anatase titania in I4₁/amd, (110) surface, 6.7 Å thick film / HSE / calculated band gap 3.67 eV; vs measured: bulk TiO2 (anatase, I41/amd): band gap = 3.2 eV